Computed values

According to r²SCAN ΔSCF on r²SCAN+rVV10 geometries, a surface Ti atom (bonded to H and 8 Si, and to Si of the adsorbate; level with the adsorbate-free surface's top heavy atom) beside intact adsorbed SiH2 on bare (001) surface of C54-TiSi<sub>2</sub> (areal coverage of 0.64 per square nanometer) (remark: its lab check passed, but had no case like this; the thin slab distorts; the surface is metastable, as it has a lower form; its calibration, in a metal, may not carry over) has a Ti 2p3/2 binding energy (referenced to the Fermi level, calibrated to one measured line) of 453.77 eV.
At the CCSD(T)//ωB97X-D3(BJ) level, the gas-phase dissociative ionization e⁻ + BMe3(NMe3) → BMe3⁺ + NMe3 + 2 e⁻ (remark: not checked against measurements) shows a thermodynamic energy threshold E<sub>thr</sub> at 0 K of 10.73 eV.
According to r²SCAN+rVV10, a single Sn atom adsorbed at a close-packed step of Ta(110) (remark: the program warned about an electronic state; the slab's magnetism may be an artefact) has an adatom energy at the step bottom relative to the terrace of -1.053 eV.
At the HSE level, an O vacancy near the interface of HfO2/SiO2 on Si(001) (model 2) (2.8 Å into the amorphous SiO2 from interface 3, the second interface of SiO2 with HfO2, at a site bonded to 2 Si, Fermi level at the VBM of Si, against O2 molecules) (remark: one site in one model; the carrier is trapped on other atoms nearby; its rebonding leaves an atom further out short of a bond; the defect moves or rebonds away from this site; not converged with the cell's size; not checked against measurements) shows a ΔH<sub>f</sub> (q = +1) of 7.43 eV.
According to binary-encounter-Bethe (BEB) theory on G0W0 levels//ωB97X-D3(BJ), gaseous BMe(NH2)2 (name: diamino(methyl)borane) (remark: not checked against measurements) has an electron ionization (EI) cross-section peak energy of 74 eV.
At the LAK on r²SCAN geometries level, an O atom (bonded to 3 In and 1 Zn; 3.03 Å from the defect) at an O vacancy with one H 4.6 Å away (charge -1; as H on metal; the missing O was bonded to 3 In and 1 Zn; the metals nearest to the vacant site are In at 1.7 Å, In at 2.3 Å, In at 2.5 Å, In at 2.5 Å and Zn at 3.5 Å) in amorphous indium zinc oxide with an atomic In:Zn ratio of 1:1 (remark: such values missed their lab check; a learned potential made the glass; it may ionize in a larger cell; metals trap two of the electrons, and in HSE06 such forms are almost never as stable as charge +1) shows a ¹⁷O quadrupolar coupling constant C_Q of 3.87 MHz.
According to r²SCAN, a Ga atom (bonded to 4 O; 3.21 Å from the defect) at an O vacancy holding one H (charge -1; as H on metal; the missing O was bonded to 4 Zn; nearest metals Zn at 1.6 Å, Zn at 1.8 Å, Zn at 2.1 Å, Zn at 2.3 Å and Zn at 3.1 Å) in amorphous gallium zinc oxide with an atomic Ga:Zn ratio of 1:5 (remark: such values missed their lab check; a learned potential made the glass; it may ionize in a larger cell; metals trap two of the electrons, and in HSE06 such forms are almost never as stable as charge +1; the sign means little, as η is near 1) has a ⁷¹Ga NMR quadrupolar coupling parameter C_Q of 11.1 MHz and an electric-field-gradient (EFG) asymmetry η of 0.96.
At the RPBE//r²SCAN+rVV10 level, the reaction O-H* + O-TiCl3* → (O)2TiCl2* + HCl (later ligand exchange; following O-H* + TiCl4 → O-TiCl3* + HCl; the grafted Ti is bonded to one O and two OH of the surface) on α-Al<sub>2</sub>O<sub>3</sub>(0001), hydroxylated, 15.3 bridging OH groups/nm² (1.37 nm² simulation cell) (remark: not checked against measurements) shows a reaction energy to separated products at the most favorable site found of 0.50 eV.
At the r²SCAN level, Be_i in amorphous Ru<sub>72</sub>B<sub>28</sub> (geometry-optimized from the largest cavities, site average) (remark: this method missed its lab check; a learned potential made the glass; single hops understate the barrier to diffusion) shows a smallest single-jump activation barrier of 1.25 eV.
At the transition-state theory with Eckart tunneling on r²SCAN-D4//ωB97X-D3(BJ) level, the gas-phase reaction Ga(CH<sub>3</sub>)<sub>3</sub> + PH<sub>3</sub> → Ga(CH<sub>3</sub>)<sub>2</sub>(PH<sub>2</sub>) + CH<sub>4</sub> (remark: the same calculation in ωB97M-V missed its lab check on rates) shows a log10 k at 100 °C (high-pressure limit, k in cm³ molecule⁻¹ s⁻¹) of -24.7, a log10 k at 200 °C (high-pressure limit, k in cm³ molecule⁻¹ s⁻¹) of -22.4, a log10 k at 300 °C (high-pressure limit, k in cm³ molecule⁻¹ s⁻¹) of -20.7 and a log10 k at 400 °C (high-pressure limit, k in cm³ molecule⁻¹ s⁻¹) of -19.5.
According to rev-vdW-DF2, cyclo[C(CHCH<sub>2</sub>)CHCHCHCH]_ad + O_ad → cyclo[C(CHCH)CHCHCHCH]_ad + OH_ad on the (100) surface of Rh (remark: not checked against measurements) has a ΔE<sub>r</sub> (each adsorbed species calculated separately) of -0.01 eV.
According to HSE, an In atom (bonded to 4 O at 2.15 to 2.27 Å and 1 In at 2.82 Å; 2.2 Å from the defect's centre; 1.3 Å into the bixbyite In2O3 from the interface) at an O vacancy (charge 0; 0.1 Å into the amorphous Al2O3 from the interface) in a stack of amorphous Al2O3 on bixbyite In2O3(001) (remark: one small model of the interface; includes a wider rearrangement of the stack) has an IAO-derived net atomic charge q(In) in the ground state of 0.95 e.